DFT results

Formula	Symmetry	Functional	Remark	Energy of formation [eV per atom]
hexagonal WB4	No. 194	PBEsol	-	-0.27
cubic Ba2ZrPdO6	No. 225	r²SCAN+rVV10	doubtful: it includes the strain energy of another functional's geometry	-2.75